Simulation summary

According to r²SCAN ΔSCF, N on O's site next to W on In's site in InGaZnO4 in P2/m (Ga and Zn ordered in rows, charge +2, on the In site with 6 O at 2.17 to 2.23 Å and the O site with 1 Ga at 1.94 Å and 3 In at 2.21 to 2.23 Å, atom: O with 1 W at 1.96 Å, 1 Zn at 2.09 Å and 2 In at 2.27 to 2.31 Å, 2.0 Å from the defect) (remark: such values missed their lab check) has an oxygen 1s core-electron binding energy minus its value at the same site in the defect-free lattice of 1.21 eV, an O 1s binding energy minus its site-averaged value in the defect-free lattice of 0.98 eV, an O 1s BE shift due to initial-state effects, relative to the same lattice site in the pristine bulk of 1.38 eV and a screening contribution to the O 1s binding-energy shift with respect to the corresponding site in the pristine crystal of -0.17 eV.
According to HSE06 ΔSCF on r²SCAN geometries, an interstitial Pt atom (Pt_{i}) in α-quartz SiO2 (charge +2, atom: O with 2 Si at 1.69 Å and 1 Pt at 2.00 Å, 2.0 Å from the defect) (remark: such values missed their lab check) has an O 1s XPS chemical shift relative to the defect-free host of 3.52 eV.